{"formula": "WNi3Mg2", "sg": "P4/mmm", "xc": "r²SCAN", "volume [Å³ per atom]": 13.4}